DFT results

SiH$_{3}$SiHSiH$_{3}$* on acac-precovered CoSi(100) (mixed Co–Si termination, 2.6 acac ligands/nm²) (1.56 nm² cell, acac: acetylacetonate) was studied in rev-vdW-DF2, where its net charge of the adsorbed species by Bader analysis equals -0.04 e, its work-function difference between the surface with and without the adsorbate equals 0.19 eV and its highest harmonic wavenumber of the adsorbate equals 2145 cm-1.
An O atom (bonded to 3 In and 1 Zn; 3.00 Å from the defect) at interstitial H (charge +1; as a hydroxyl; nearest metals Zn at 2.4 Å, In at 2.6 Å, In at 2.8 Å, In at 2.8 Å and In at 3.4 Å) in amorphous In-Zn-O with In:Zn = 2:1 was studied in r2SCAN (remark: not checked against measurements; a learned potential made the glass; includes a lasting rearrangement of the glass; without the cell's charged background, about 0.2 eV higher per unit of positive charge; with the core hole its sign may differ), where its initial-state O 1s binding energy relative to the average for oxygen in the defect-free film equals 0.56 eV and its O 1s binding energy shift in the initial-state approximation, relative to the same atom without the defect equals 0.09 eV.
Within optB86b-vdW on r²SCAN geometries, vacancy-mediated migration of Ga in RhAl [Pm$\bar{3}$m] (Rh-site substitutional–vacancy pair, vacancy also on the Rh site) (remark: not checked against measurements) is found to have a solute–vacancy binding energy (positive = attractive) of 0.17 eV.
Randomly placed Co atoms on Al sites in Al [Fm$\bar{3}$m] (2.9 per 100 host sites, ferromagnetic initial configuration) was studied in r²SCAN on PBEsol geometries (remark: this functional tends to overestimate metals' moments), where its density of states at the Fermi level equals 0.36 states/(eV atom).
A pair made of Si replacing Zr and Hf replacing Zr in monoclinic ZrO$_{2}$ (charge -1, spin 1/2, about C1 symmetry, nucleus: O with 3 Zr at 2.08 to 2.14 Å, 2.84 Å from the atom with the most spin) was studied in HSE06, where its N$_{p}$↑ − N$_{p}$↓ in the atom's PAW sphere equals 0.017 electrons.
Na on In's site in bixbyite In2O3 [Ia-3] (C2-symmetric In site, charge -2) was studied in PBEsol, where its on-site force constant of Na along the softest direction equals 3.5 eV/Å², its intermediate principal on-site spring constant k$_{mid}$ of sodium equals 5.2 eV/Å² and its on-site force constant of Na along the stiffest direction equals 6.0 eV/Å².
Within LAK on r²SCAN geometries, a Zn atom (bonded to 4 O; 3.94 Å from the defect) at an O vacancy holding one H (charge +1; as H on metal; the missing O was bonded to 2 In and 1 Ga; nearest metals Ga at 1.9 Å, In at 2.3 Å, In at 2.3 Å, Zn at 3.0 Å and In at 3.7 Å) in amorphous mixed oxide of indium, gallium and zinc in the atomic proportions 1:2:1 (remark: such values missed their lab check; a learned potential made the glass) is found to have a ⁶⁷Zn quadrupolar coupling constant C_Q of 13.6 MHz.
A C atom (in C9H21O3Ti; bonded to 3 H and C; one of 6 alike) of reacted Ti(OiPr)4 (split into C9H21O3Ti (on Mo and O) and C3H7O (on Mo)) on Mo(110) with half a monolayer of O adsorbed at three-fold hollows in a (2×1) pattern (θ = 0.55 nm⁻²) was studied in PBEsol ΔSCF on r²SCAN+rVV10 geometries (remark: its lab check passed, but had no case like this; other products may be lower), where its binding energy of the C 1s photoemission line (zero at the Fermi level, calibrated using one measured line) equals 284.63 eV.
Within RPBE//rev-vdW-DF2, the surface step Al(C$_{2}$H$_{5}$)$_{3}$Br* + ZrBr$_{3}$* → Al(C$_{2}$H$_{5}$)$_{2}$Br* + Zr(C$_{2}$H$_{5}$)Br$_{3}$* at the Al-terminated (110) facet of D0_23-type ZrAl$_{3}$ (remark: this method puts whole depositions too far uphill) is found to have an energy change of the surface reaction, each species adsorbed on its own of -0.49 eV.
A pair made of N replacing O and Ca replacing Y in cubic Y$_{2}$O$_{3}$ [Ia$\bar{3}$] (charge +1, spin 1/2, on the Y site with 6 O at a mean 2.28 Å, about C1 symmetry, nucleus: O with 4 Y at 2.27 to 2.33 Å, 2.89 Å from the atom with the most spin) was studied in HSE06, where its oxygen-17 hyperfine interaction tensor eigenvalue closest to zero equals -1.00 MHz, its intermediate-magnitude principal value of the ¹⁷O hyperfine tensor equals -1.03 MHz, its ¹⁷O principal hyperfine coupling constant (largest in magnitude) equals -10.8 MHz and its core contribution to the ¹⁷O Fermi contact term equals 2.54 MHz.
Within r2SCAN, a Ga atom (bonded to 4 O; 3.59 Å from the defect) at an O vacancy holding one H (charge +1; as H on metal; the missing O was bonded to 2 In, 1 Ga and 1 Zn; nearest metals Ga at 2.1 Å, In at 2.2 Å, Zn at 2.3 Å, In at 2.9 Å and Ga at 3.5 Å) in amorphous mixed oxide of indium, gallium and zinc in the atomic proportions 2:3:1 (remark: not checked against measurements; a learned potential made the glass; without the cell's charged background, about 0.2 eV higher per unit of positive charge; with the core hole its sign may differ) is found to have an initial-state Ga 1s binding energy relative to the average for gallium in the defect-free film of -0.21 eV and a Ga 1s binding energy shift in the initial-state approximation, relative to the same atom without the defect of -0.01 eV.
Within HSE06 on r²SCAN+rVV10 geometries, the polar Pca2₁ phase of HfO$_{2}$ with 6.25 cat.% Ca and 12.5 cat.% Nb (σ = 0, Hf$_{26}$Nb$_{4}$Ca$_{2}$O$_{64}$ SQS (one configuration), homogeneous P reversal through Pbcm, O anions traversing the metal planes) is found to have a calculated E$_{g}$ (at the transition state) of 4.2 eV.
Within RPBE//r²SCAN+rVV10, the reaction O-H* + SiMe(OMe)3 + H2O → O-SiMe(OMe)2* + MeOH + H2O (first ligand exchange) on hydroxylated α-cristobalite SiO$_{2}$(101) (single silanols, 4.9 OH/nm²) (simulation cell of area 1.63 nm²) (remark: not checked against measurements) is found to have a coadsorption energy of the two molecules before reaction (negative when bound) of -0.30 eV, a reaction energy with reactants and products at infinite separation of -0.05 eV, a net energy change from isolated reactants to isolated products at the most favorable site examined of -0.24 eV, an energy of the adsorbed products relative to the separated reactants, prior to desorption of -0.29 eV and a ΔE$_{des}$ of both gas products of 0.24 eV.
a shorted MFM stack of NiSi$_{2}$(110)/o-HfO$_{2}$(001) (Pca21)/NiSi$_{2}$(110) (8-cation-layer film, CaF2-type NiSi$_{2}$ electrodes strained to the film's lattice, monodomain, sharp interfaces, polarization referenced to the cubic fluorite phase) was studied in r²SCAN+rVV10 (remark: not checked against measurements), where its minimum principal strain of the electrode matched to the film (tensile positive) equals -2.8 % and its algebraically larger principal strain of the electrode made commensurate with the film (compression negative) equals -1.1 %.
Within optB86b-vdW, a bilayer of GaSe-type Ga2SSe (S-Ga-Ga-Se from the bottom) on GaSe in AbbA AbbA stacking (registry given bottom first, anions in caps, strained to a shared lattice constant a) (remark: not checked against measurements) is found to have a potential step ΔV (upper minus lower vacuum) of 281.7 mV.
A surface Al atom (bonded to F and 3 N; 1.7 Å below the adsorbate-free surface's top heavy atom; one of 2 alike) beside intact adsorbed SiCl4 on AlN(0001) with a 3:4 ratio of adsorbed F to top-layer Al (θ = 1.00 nm⁻²) was studied in PBEsol ΔSCF on r²SCAN+rVV10 geometries (remark: its lab check passed, but had no case like this; the slab has an unscreened polarization field; the slab's own field lowers the top's lines by roughly 0.55 eV against the substrate's; its calibration, in a metal, may not carry over; at best metastable, as a reacted form is lower; a bond of the surface opens), where its BE(Al 2p3/2) relative to E$_{vac}$ of the surface prior to adsorption (single-line experimental calibration) equals 79.40 eV.
Within LAK ΔSCF on r²SCAN geometries, an O atom (of a hydroxyl; neighbours Zn at 1.96 Å (which has 4 O), Zn at 2.01 Å (4 O), In at 2.28 Å (6 O); H at 0.981 Å; 0.98 Å from the defect) at interstitial H (charge +1; as a hydroxyl; nearest metals Zn at 2.5 Å, Zn at 2.5 Å, Ga at 2.5 Å, In at 2.7 Å and In at 3.2 Å) in amorphous In-Ga-Zn oxide (In:Ga:Zn = 2:1:2) (remark: a learned potential made the glass; without the cell's charged background, about 0.2 eV higher per unit of positive charge) is found to have an O 1s core-level shift (CLS) from the mean O binding energy in the pristine film of 2.01 eV.
A surface Hf atom (bonded to 3 O and 3 F, and to O of the adsorbate; 2.7 Å below the adsorbate-free surface's top heavy atom) beside intact adsorbed EtOH on amorphous HfO$_{2}$ surface with F at an areal density of 6.7 atoms/nm² (θ = 0.84 nm⁻²) was studied in r²SCAN ΔSCF on r²SCAN+rVV10 geometries (remark: its lab check passed, but had no case like this; one small patch, and a learned potential made the glass; the surface is metastable, as it has a lower form; its calibration, in a metal, may not carry over; a bond of the surface opens; less sure for a transition metal in a compound), where its BE(Hf 4f7/2) relative to E$_{vac}$ of the surface prior to adsorption (single-line experimental calibration) equals 22.56 eV.
Within ωB97X-D3(BJ), the reactant complex of the gas-phase ligand exchange Ir(Me-amd)(CO)2 + AlH3 → IrH(CO)2 + AlH2(Me-amd) (singlet; Me-amd: N,N'-dimethylacetamidinate) is found to have a relative entropy at 298 K and 1 bar (vs. separated reactants) of -162.6 J/(mol K) and an overall charge on the first reactant's atoms by Hirshfeld (stockholder) partitioning of 0.36 e.
The reaction Si-O + HCl → Si-Cl + H-O of one molecule with one Si-O bond in Zn$_{2}$SiO$_{4}$ glass (at one 1.65 Å bond picked for a low transition state, with the attacked Si bonded to 4 O, and the leaving O to 1 Si and 3 Zn at angles of 89°, 121° and 123° to the bond, before the molecule comes) was studied in r²SCAN+rVV10 (remark: a learned potential made the glass), where its net Bader charge of the silicon atom under attack equals 3.21 e and its Bader charge q(O) of the leaving atom equals -1.48 e.
TaBr$_{5}$* dissociation to TaBr$_{4}$* + Br* on the (10$\bar{1}$2) face of Si-terminated TaSi$_{2}$ carrying 6.5 CH$_{3}$ per nm² (A = 1.53 nm²) was studied in RPBE//rev-vdW-DF2 (remark: the saddle has no imaginary mode on a rigid slab; the surface itself rearranges; the layer rearranges into a higher form than its reference, and a lower one may exist; getting through the layer probably has a higher barrier), where its apparent activation energy relative to the gas-phase reactant equals 2.94 eV.
S out-diffusion at the stepped Rh(211) surface (θ_S = 1.4 nm⁻², IS: lowest subsurface minimum at depth ≤ 2.15 Å, FS: lowest on-surface minimum) was studied in rev-vdW-DF2 (remark: not checked against measurements; a host atom moved far off its site; rough, as the saddle is mainly a motion of other atoms; the saddle leads to a state with a displaced host atom), where its ZPE(TS) − ZPE(IS) equals -0.02 eV and its prefactor of the rate constant at 300 °C equals 7.2e+12 s⁻¹.
Se replacing O in β-Ga$_{2}$O$_{3}$ [C2/m] (charge +1, spin 1/2, on the O site with 3 Ga at a mean 1.91 Å, about C1 symmetry, nucleus: Ga with 5 O at 1.92 to 2.14 Å and 1 Se at 2.40 Å, 2.4 Å from the atom with the most spin) was studied in r²SCAN on HSE06 geometries (remark: this charge is never the stable one; the isotropic part lacks core polarization; in a test radical the isotropic part was over 25% off the all-electron value), where its A$_{iso}$(⁶⁹Ga) equals -37.6 MHz and its dipolar hyperfine coupling T(⁶⁹Ga) (A∥ = A$_{iso}$ + 2T) equals 0.48 MHz.
Ti diffusion along the Σ5 (310)[001] symmetric tilt grain boundary in fcc Ir was studied in RPBE (remark: the same calculation in r2SCAN missed its lab check), where its diffusion barrier of the Ti_IrV_Ir pair along [001] equals 1.60 eV, its diffusion barrier of the Ti_IrV_Ir pair along [1$\bar{3}$0] equals 1.94 eV and its Ti interstitial(cy) migration barrier along [001] equals 0.92 eV.
Within HSE06 on r²SCAN geometries, Ag_i in amorphous In$_{2}$O$_{3}$ (q = +2, midgap Fermi level, mean over the most stable site in each supercell) (remark: not checked against measurements; a learned potential made the glass) is found to have a solution energy relative to an isolated Ag atom of -2.12 eV.
Within DD-r²SCAN, Ca on La's site next to interstitial H in rhombohedral LaAlO3 [R-3c] (in its lowest form at each charge) (remark: rough, as the host's stress is far from linear; the supercell may bias an open shell's anisotropy; not checked against measurements) is found to have a lowest of the three principal elastic dipole components, charge +1, Fermi level pinned to the VBM (positive = lattice dilation) of -0.9 eV, an intermediate principal double-force moment of the defect (elastic dipole, positive = expansive), charge +1, Fermi level at the top of the valence band of 1.4 eV and a largest principal value of the elastic dipole tensor in charge state +1 with the Fermi level at the VBM (positive for lattice expansion) of 7.0 eV.
Within r²SCAN molecular dynamics, the recoil ejection of W from the surface of tungsten (110) with 0.5 monolayer of adsorbed oxygen in threefold hollow sites, forming a (2×1) superstructure (W kicked along the outward surface normal with 14.23 eV, bonded by 10 W-W and 2 W-O bonds, 1.14 Å beneath the topmost atom, 1.13 nm² supercell, T = 0 K, single trajectory) is found to have an upward displacement of the W atom at 14.84 fs of 0.56 Å, an upward displacement of the W atom at 27.92 fs of 1.00 Å, an upward displacement of the W atom at 44.95 fs of 1.54 Å, an upward displacement of the W atom at 62.92 fs of 2.05 Å, an upward displacement of the W atom at 80.92 fs of 2.51 Å and an upward displacement of the W atom at 104.92 fs of 3.00 Å.
initially bare Ag(100), after adsorbing 3.0 F per nm² (1.33 nm² cell) was studied in r²SCAN+rVV10 (remark: from a provisional projection), where its mean ICOHP of the intact Ag–Ag back bonds before modification, for surface Ag bonded to 1 F of the added atoms equals -0.65 eV and its mean ICOHP of the intact Ag–Ag back bonds after modification, for surface Ag bonded to 1 added F equals -0.61 eV.
Within LAK on r²SCAN geometries, ZnO (P63mc) with Lu on 1.39% of the Zn sites (5.9×10²⁰ cm⁻³) (periodic array of neutral dopants, at the undoped r2SCAN lattice, no spin-orbit coupling) (remark: not checked against measurements) is found to have a calculated E$_{C}$ − E$_{V}$ of the undoped host of 1.463 eV.
Cl interstitial migration in IrSi [Pnma] (direction of maximum diffusivity [010], in Cl$_{2}$ at 1 bar, extrapolated from infinite dilution, compound phases not considered) was studied in r²SCAN+rVV10 + harmonic transition-state theory on rescaled r²SCAN geometries and vibrations (remark: not checked against measurements; the small cell strains the interstitial, raising its energy; the small cell strains the saddle, raising its energy), where its common logarithm of the permeability coefficient in atoms per metre per second at 100 °C equals -61.4, its common logarithm of the permeability coefficient in atoms per metre per second at 400 °C equals -26.4 and its common logarithm of the permeability coefficient in atoms per metre per second at 800 °C equals -10.1.
Ag diffusion along the coincidence interface of Cu(111) with bcc Ta(110) (matched at 14:10 surface cells, rotated by 10.2°, Ta strained by 3.1% and -2.7%) was studied in r2SCAN (remark: this method missed its lab check; an idealized interface), where its relative stability of substitutional Ag (energy above the lowest-energy Ag state there) equals 0.00 eV and its E(Ag_Cu + V_Cu pair) − E(most stable Ag state there) equals 0.42 eV.
the gas-phase dissociation NbCl5(thf)⁺ → NbCl4(thf) + Cl⁺ (thf: tetrahydrofuran) was studied in ωB97M-V//ωB97X-D3(BJ) (remark: not checked against measurements), where its dissociation energy D_0 equals 6.30 eV.